Calculated properties

At the DFT (r2SCAN) level, orthorhombic TiFe5 [#65] shows a free-carrier plasma frequency of 4.52 eV, a root mean square (RMS) electron velocity on the Fermi surface of 3.81 ×10⁵ m/s, a figure of merit ρ_0λ of 10.7 ×10⁻¹⁶ Ω m², a smallest intraband plasma frequency of 4.02 eV, a largest principal plasma frequency of 5.03 eV and an electrical resistivity times electron mean free path (ρ·λ) for transport along the best axis of 9.17 ×10⁻¹⁶ Ω m². At the DFT (r2SCAN) level, orthorhombic Zn5Ga2Al [#55] shows a number of electrons in occupied 3p states per Al atom of 2.7 and an Al 3p-band center vs. E_F (occupied states) of -4.78 eV. At the DFT (r2SCAN) level, La6InSi2 [Immm] shows a number of electrons in occupied 5d states per La atom of 2.1, a La 5d-band center vs. E_F (occupied states) of -1.32 eV, a number of electrons in occupied 4f states per La atom of 0.1, a La 4f-band center vs. E_F (occupied states) of -1.07 eV, a number of electrons in occupied 5s states per In atom of 1.2 and an In 5s-band center vs. E_F (occupied states) of -5.23 eV. At the r2SCAN+U level, monoclinic NaTl2CeBr6 [#14] shows a net magnetization of 0.1 μB/atom. At the r2SCAN+rVV10 level, cubic Fr2CuAsBr6 [#225] shows a minimum copper–bromine bond distance d_min of 2.64 Å, a minimum arsenic–bromine bond distance d_min of 2.69 Å and a minimum francium–bromine bond distance d_min of 3.77 Å. At the DFT (r2SCAN) level, V5Mo2Al2 [P-1] shows a shear modulus of elasticity of 60.0 GPa, a Young modulus of 160 GPa, a Poisson coefficient of 0.34, a density of 6.52 g/cm3, a K of 160 GPa and a universal anisotropy index A^U of 0.54. According to DFT (r2SCAN), AgC4PN4F2 [Pbcm] has an E_f of -0.1 eV per atom. According to DFT (r2SCAN), ZrFeSi2 [Cmce] has a logarithmic derivative of the magnetic moment with respect to volume of 3.87 and a K of 137 GPa. According to DFT (r2SCAN), tetragonal AgAu2Bi [#123] has a free-carrier plasma frequency of 7.21 eV, a root mean square (RMS) electron velocity on the Fermi surface of 11.7 ×10⁵ m/s, a figure of merit ρ_0λ of 11.4 ×10⁻¹⁶ Ω m², a smallest intraband plasma frequency of 6.94 eV, a largest principal plasma frequency of 7.72 eV and an electrical resistivity times electron mean free path (ρ·λ) for transport along the best axis of 10.2 ×10⁻¹⁶ Ω m². At the r2SCAN+U shifted to the HSE06 gap level, NaFe(PO4)F [C2/c] shows a n at 589 nm along the indicatrix axis 8° from the crystallographic c axis of 1.70, a real part of the refractive index for E ∥ b at 589 nm of 1.80 and an index of refraction at 589 nm approximately perpendicular to the bc-plane of 1.82. At the DFT (r2SCAN) level, tetragonal Pd4CuIn3 [#123] shows an unscreened Drude plasma energy of 6.72 eV, a lowest unscreened intraband plasma energy over electric-field directions of 6.07 eV, a lowest volume plasmon energy E_p of 11.62 eV, a plasmonic FOM (−Re ε/Im ε) at 633 nm of 1.1, a solar absorptance at zero transmittance of 30 % and a visible light transmittance of a 10 nm film of 46 %. At the DFT (r2SCAN) level, hexagonal CaYMg14 [#187] shows a V_zz at the Ca nucleus of 1.50 ×10²¹ V/m², an electric field gradient asymmetry η at the calcium nucleus of 0.00, a magnitude of the Ca quadrupole coupling constant of 1.48 MHz, a highest NQR transition frequency for Ca of 0.318 MHz, a V_zz at the Y nucleus of 3.14 ×10²¹ V/m² and an electric field gradient asymmetry η at the yttrium nucleus of 0.00.